- BaSr2Ge2N2 (space group P21/m): r2SCAN+rVV10 volume 23 Å³ per atom